Computed values

When a neutral V_N center in Ta2MoN3 in P-62m, no. 189 (36-atom simulation cell) is calculated with GGA-PBEsol, the DOS within ~0.4 eV of EF is 0.454 states/eV per atom.
We ran r²SCAN on a W_Co center in CsCl-type CoSi (dopant: W, 6.25%) and found that its DOS within ~0.4 eV of EF is 0.290 states/eV per atom, its spin polarisation in the vicinity of the Fermi level is -16.80 %, its total spin magnetic moment of the cell is 12.66 μ_B and its largest local spin magnetic moment μ_spin is 0.994 μ_B.
When a neutral Ge_Ag center in Pd6Ag2Ge in P-62m, no. 189 (27-atom simulation cell) is calculated with r2SCAN+D3(BJ)-ATM, the DOS within ~0.4 eV of EF is 0.413 states/eV per atom.
We ran GGA-PBEsol on a neutral Sb_Sn center (next to 11 Ag and 1 Cu) in Ag11CuSn3Sb in Pmm2, no. 25 (32-atom simulation cell) and found that its DOS within ~0.4 eV of EF is 0.255 states/eV per atom.